Computed values

amorphous InGaZnO4 of low density (5.53 g/cm³), Ga atom (bonded to 4 O; 2.89 Å from the defect) at interstitial H (charge -1; as H on metal; nearest metals Ga at 1.7 Å, Ga at 2.0 Å, Zn at 2.9 Å, Ga at 2.9 Å and Ga at 3.4 Å)
functional: LAK on r2SCAN geometries
remark: such values missed their lab check; a learned potential made the glass; usually not the lowest form at this charge; includes a lasting rearrangement of the glass
⁷¹Ga quadrupole coupling constant (C_Q): -9.3 MHz

amorphous gallium zinc oxide with an atomic Ga:Zn ratio of 2:1, Ga atom (bonded to 4 O at 1.82 to 1.87 Å), pristine, quenched model 2
functional: r2SCAN with semicore states
remark: such values missed their lab check; a learned potential made the glass
⁷¹Ga quadrupole coupling constant (C_Q): -18.3 MHz

amorphous In-Ga-Zn-O (In:Ga:Zn = 1:3:2), Ga atom (bonded to 5 O; 3.46 Å from the defect) at an O vacancy holding one H (charge -1; as H on metal; the missing O was bonded to 2 In, 1 Ga and 1 Zn; nearest metals In at 2.0 Å, In at 2.2 Å, Ga at 2.2 Å, Zn at 2.3 Å and Ga at 3.5 Å)
functional: DFT (r2SCAN)
remark: such values missed their lab check; a learned potential made the glass; metals trap two of the electrons, and in HSE06 such forms are almost never as stable as charge +1
⁷¹Ga quadrupole coupling constant (C_Q): -14.1 MHz
quadrupolar asymmetry: 0.45

amorphous Ga$_2$O$_3$, Ga atom (bonded to 5 O; 3.38 Å from the defect) at an O vacancy holding two H (charge 0; as two H on metals; the missing O was bonded to 3 Ga; nearest metals Ga at 1.8 Å, Ga at 1.8 Å, Ga at 2.5 Å, Ga at 3.1 Å and Ga at 3.5 Å)
functional: HSE06 on r2SCAN geometries
remark: such values missed their lab check; a learned potential made the glass
⁷¹Ga quadrupole coupling constant (C_Q): -15.9 MHz